Calculated properties

SrAg3Al2 in Cmcm, neutral N interstitial, 24-atom cell, from the pure elements | SCAN+rVV10 (remark: doubtful: it includes the strain energy of another functional's geometry) | ΔEf -0.65 eV